methylated a-SiO₂ (SiOCH model) with 2.8 Si-CH₃ and 1.4 OH per nm², reaction [C4H12NSi]* + Ru(cymene)(chd) → [C4H12NSi]Ru(cymene)* + chd (Ru(cymene)(chd) = (1,3-cyclohexadiene)(p-cymene)ruthenium) at a full inhibitor layer of bis(dimethylamino)dimethylsilane (bound by SiMe2(NMe2)2 + H* → SiC4H12N* + C2H7N; 0.7 per nm²), in-plane cell area 1.45 nm², pressure of the gas 10 Pa; transition-state theory on HSE06-D3(BJ)//r2SCAN+rVV10 (remark: not checked against measurements; from a constrained structure, not a true saddle; one patch of a glass that a learned potential made; the products lie above the transition state; the slab may have a lower form; the top may be a constrained point on the way into the layer; with estimated vibrations); log10 of the net rate per site in s⁻¹, ignoring competing reactions (150 °C): -25.3; log10 of the net rate per site in s⁻¹, ignoring competing reactions (250 °C): -20.5; log10 of the net rate per site in s⁻¹, ignoring competing reactions (350 °C): -17.4